DFT results

| Compound | Symmetry | Case | Theory | Result |
|---|---|---|---|---|
| HgCsN3O6 | R3, No. 146 | - | DFT (PBEsol) | theoretical minimum direct band gap 2.015 eV |
| Cu2Ni5V | I4/mmm, No. 139 | -1.2% isotropic strain within the (001) plane | DFT (r2SCAN) | a 3.514 Å; c-axis lattice parameter 14.02 Å; density 9.045 g cm⁻³; avg. NN distance r_NN 2.462 Å; min. Ni–1NN distance 2.454 Å; first-shell Ni bond distance (max.) 2.527 Å |